Calculations on the (101) surface of CsCo2S2 (I4/mmm) (3.6 Å film) with BLYP yield a net magnetization of 0.50 μ_B/atom.